formula & system & theory & shortest In-H distance [Å] \\
\hline
one In atom on free-standing monolayer graphene with a pore from four removed atoms (one C and its three nearest neighbours) edged by 6 atoms each bearing one H & at the first-order saddle point of the penetration path & r²SCAN+rVV10 & 2.36 \\